Task: estimate the PET-OMAD-S (machine-learned potential) result for Cd4SnTe5 (space group Immm).
Answer: bulk modulus 50 GPa

Task: estimate the HSE06 result for Al2BaSn2 (space group I4/mmm) (remark: doubtful: it relaxed to a cell whose proportions differ from the given one's by over 8%).
Answer: bulk modulus 38 GPa

Task: estimate the PBEsol result for BaMnNiSbAs (space group C2221).
Answer: bulk modulus 58 GPa

Q: What does PET-OMAD-S (machine-learned potential) give for MgMoO4 (space group Cmcm)?
A: The bulk modulus is 58 GPa.